First-principles data

1. Zn3Al in P63/mmc: PET-OMat-S (machine-learned potential) bulk modulus K 67 GPa
2. Cd3Zn3SeTe5 in P3m1: Stillinger-Weber (force field) bulk modulus K 51 GPa